First-principles data

At the revPBE level, B1 scandium monoantimonide shows an electronic density of states near the Fermi level (within about 0.2 eV) of 0.178 states/eV per atom, a Fermi velocity averaged over the Fermi surface of 6.450 10⁵ m/s, a Voigt–Reuss–Hill shear modulus of 34.24 GPa, a Hill-averaged Young's modulus of 87.01 GPa, a C11 of 143.6 GPa and a C12 of 22.95 GPa.
At the DFT (PBE) level, SiSI2 (No. 12) (remark: doubtful: it includes the strain energy of another functional's geometry) shows a ΔHf of -0.04 eV atom⁻¹.
At the DFT (PBEsol) level, SnZnS2 (No. 115) shows a ΔHf of -0.40 eV atom⁻¹.
At the DFT (r2SCAN) level, CSiO4 (F-43m) shows a CBM effective mass of 0.66 m₀.
According to DFT (LDA), quartz-type germanium oxide has a computed direct gap Eg,dir of 3.771 eV. When GeO2 (P3221) is measured, the band gap is 6.6 eV (hexagonal, quartz type).
According to hybrid DFT (HSE06), Al4Se3S (No. 156) (on the lattice of Ga4Se3S) has a computed direct gap Eg,dir of 2.689 eV.
According to DFT (PBEsol), antifluorite dirubidium oxide has a total (electronic + ionic) dielectric constant of 10.0.
According to DFT (LDA), Ca6PAs3 (No. 166) has a volume per atom of 30.2 Å^3/atom.
At the GFN1-xTB (tight binding) level, α-trisilicon tetranitride (No. 159) (+1.6% biaxial strain in the (0001) plane) shows a CBM effective mass of 0.84 m₀. In the lab, Si3N4 (amorphous) shows an electron mass of 0.5 m_e (film, approximate value).
According to PBE+D3(BJ), WMoS3Se (No. 156) (+0.8% biaxial strain in the (0001) plane) has a volume per atom of 18.2 Å^3/atom.
At the DFT (PBEsol) level, AgIn (No. 166) (+1% biaxial strain in the (0001) plane) shows an electronic density of states near the Fermi level (within about 0.2 eV) of 0.345 states/eV per atom, a Fermi velocity averaged over the Fermi surface of 11.98 10⁵ m/s and a mean in-plane stress (negative in compression) of 1.051 GPa.
According to LDA (VWN), cubic Laves phase NbCr2 (+1% biaxial strain in the (111) plane) has an electronic density of states near the Fermi level (within about 0.2 eV) of 1.135 states/eV per atom.